Simulation summary

| formula | system | functional | remark | intrinsic-atomic-orbital (IAO) charge of N (ground state) [e] |
|---|---|---|---|---|
| SiO2/Al0.25Ga0.75N stack with interfaces on the polar Al0.25Ga0.75N faces | N atom (bonded to 1 Si at 1.80 Å and 3 Ga at 2.00 to 2.02 Å; 3.3 Å from the defect's centre; 0.5 Å into the Al0.25Ga0.75N from the interface at the N face (000-1) of Al0.25Ga0.75N) at an N dangling bond (backed by two Al and one Ga) with O in place of the N (charge 0; 1.0 Å into the Al0.25Ga0.75N from the interface at the N face (000-1) of Al0.25Ga0.75N) in a stack | hybrid DFT (HSE06) | one small model of the interface | -0.90 |
| nitrided SiO2/Si(001) | added N atom (bonded to 3 Si at 1.70 to 1.93 Å; 0.6 Å into the Si from the interface) at a regular Si-Si bond with added N (charge -1; 1.0 Å into the Si from the interface) in a stack | hybrid DFT (HSE06) | one small model of the interface | -1.10 |